Computed values

Compound, Symmetry, System, Method, Remark, Result
MoSi2-type PdTi2, "I4/mmm, no. 139", -, SCAN+rVV10, -, "near-Fermi-level density of states (DOS, window half-width ≈ 0.4 eV) 0.681 states/eV per atom"
tetragonal GeSi3VW, "P4mm, no. 99", "arsenic replacing germanium, sublattice concentration 1/4", DFT-r2SCAN, -, "near-Fermi-level density of states (DOS, window half-width ≈ 0.4 eV) 0.285 states/eV per atom"
monoclinic La6P2S3Si, "C2/m, no. 12", -, DFT-r2SCAN, -, "near-Fermi-level density of states (DOS, window half-width ≈ 0.4 eV) 0.326 states/eV per atom"
orthorhombic ZrNiSi (zirconium nickel silicide), "Pnma, no. 62", -, HISS, "doubtful: the average over energy may be far from the value at the Fermi level itself, and can even change the other way", "near-Fermi-level density of states (DOS, window half-width ≈ 0.4 eV) 0.198 states/eV per atom"
triclinic Ba2AgCu intermetallic, "P-1, no. 2", "neutral silver monovacancy, 32-atom supercell", WC, -, "near-Fermi-level density of states (DOS, window half-width ≈ 0.4 eV) 0.688 states/eV per atom"
rhombohedral Mg3TiRh4 intermetallic, "R-3m, no. 166", -, DFT-r2SCAN, -, "near-Fermi-level density of states (DOS, window half-width ≈ 0.4 eV) 0.380 states/eV per atom"
Y2CoNiB2N2, P-4m2, "neutral Y vacancy, 32-atom cell", MS0, -, "near-Fermi-level density of states (DOS, window half-width ≈ 0.4 eV) 0.222 states/eV per atom"
monoclinic PtNi2Ag3O6 (platinum nickel silver oxide), "C2/m, no. 12", "neutral silver monovacancy (site 1 of 2), 36-atom supercell", DFT-r2SCAN, -, "near-Fermi-level density of states (DOS, window half-width ≈ 0.4 eV) 0.204 states/eV per atom; spin polarization near the Fermi level 85.56 %; cell spin magnetic moment 8 Bohr magnetons; maximum spin magnetic moment on a single atom 1.593 Bohr magnetons"